HfIrAl2 (space group Cmcm), (010) surface, 4.8 Å film
functional: r2SCAN+SOC
work function: 4.30 eV

(10-10) Al<sub>6</sub>CoGe<sub>2</sub> surface (space group P-62m), 5.7 Å slab
functional: r2SCAN
remark: doubtful
work function: 4.35 eV

CuAu-type IrNb, nickel dopant on an iridium site, substituted fraction x = 1/16
functional: r2SCAN
substitution energy: 0.86 eV

Mg2Ga2Al3 (space group C2/m), (100) surface, 9.5 Å film
functional: HSE06
work function: 4.07 eV

OsRb<sub>2</sub>F<sub>2</sub>Cl<sub>4</sub> (space group C2/m), neutral interstitial fluorine, 36-atom host supercell
functional: r2SCAN
net spin moment of the cell: 9 μB
largest spin moment on one atom: 1.272 μB

Cr<sub>3</sub>C<sub>2</sub> (space group R-3c), vanadium dopant on a chromium site, substituted fraction x = 1/24
functional: r2SCAN
remark: doubtful: the cells may be in different spin or electronic states, so their differences needn't come from the stated change
substitution energy: -1.21 eV

chalcopyrite MgSiAs<sub>2</sub>, palladium dopant on a magnesium site, substituted fraction x = 1/16
functional: PBEsol
substitution energy: 1.35 eV

InGa5Sb6 (space group R3), Se substituting for Sb (site 4 of 4), 1 in 24
functional: r2SCAN
calculated gap between filled and empty levels: 0.000 eV

RhWNb<sub>14</sub> (space group Cmmm)
functional: WC
density of states within about 0.4 eV of the Fermi level: 1.084 states/eV per atom

GaCo<sub>2</sub>CrC (space group P4/mmm), neutral gallium-on-cobalt antisite, 30-atom supercell, referenced to the pure elements
functional: PET-OMat-S (machine-learned potential)
formation energy: 1.73 eV

(110) MnKRbF<sub>6</sub> surface (space group F-43m), 11.8 Å slab
functional: vdW-DF-C09
electron affinity: 4.53 eV

(11-20) AlRuLa<sub>2</sub>O<sub>6</sub> surface (space group R-3), 11.1 Å slab
functional: HSE06
largest spin moment on one atom: 0.695 μB

Sn<sub>4</sub>V<sub>6</sub>Zr (space group C2/m), neutral vanadium-on-tin antisite (10-fold site), 33-atom host supercell
functional: r2SCAN
mean outward shift of the defect site's first shell of neighbours: -0.077 Å
largest shift of a host atom: 0.217 Å

rutile SnO<sub>2</sub> (space group P4<sub>2</sub>/mnm), molybdenum dopant on a tin site, substituted fraction x = 1/8
functional: PBEsol
remark: doubtful: the moment doesn't fit the electron count, so bands are partly filled on this k-mesh
calculated widest gap near the Fermi level: 1.046 eV
calculated gap between filled and empty levels: 0.000 eV
observed: undoped SnO2 (rutile, P42/mnm): band gap = 3.5 eV

BiSc<sub>7</sub>O<sub>4</sub>S<sub>8</sub> (space group I4mm)
functional: LDA
calculated band gap: 0.00 eV

CoHfAs (space group Pnma)
functional: PET-OMat-S (machine-learned potential)
volume: 15.0 Å³/atom

SnLa<sub>2</sub>O<sub>5</sub> (space group Pbam)
functional: HSE06
calculated smallest direct gap: 3.885 eV

Bi3AsS3 (space group P21/m), (010) surface, 10.3 Å film
functional: HSE06
mean distance to the nearest neighbour: 2.613 Å
distance between the film's outermost nuclei: 8.390 Å
shortest distance between two atoms: 2.397 Å

NiZr<sub>2</sub>AsP (space group P6<sub>3</sub>/mmc)
functional: r2SCAN
density of states within about 0.2 eV of the Fermi level: 0.190 states/eV per atom

(100) Pd<sub>3</sub>Pt<sub>4</sub> surface (space group Immm), 6.9 Å slab
functional: r2SCAN
mean distance to the nearest neighbour: 2.641 Å
distance between the film's outermost nuclei: 5.477 Å
shortest distance between two atoms: 2.562 Å

Sn<sub>2</sub>Si<sub>6</sub>C<sub>7</sub>Ge (space group R3m)
functional: HSE06
density of states within about 0.4 eV of the Fermi level: 0.078 states/eV per atom

Mo<sub>4</sub>WS<sub>4</sub>Se<sub>6</sub> (space group Cm), two-dimensional structure, 2 monolayers
functional: HSE06+D3(BJ)
remark: doubtful
electron affinity: 4.18 eV

SiC<sub>2</sub>N<sub>4</sub> (space group Pn-3m), germanium dopant on a nitrogen site, substituted fraction x = 1/16
functional: r2SCAN+rVV10
substitution energy: 5.30 eV

Bi<sub>2</sub>Co<sub>2</sub>TaSc (space group Pmn2<sub>1</sub>)
functional: r2SCAN+rVV10
volume: 18.7 Å³/atom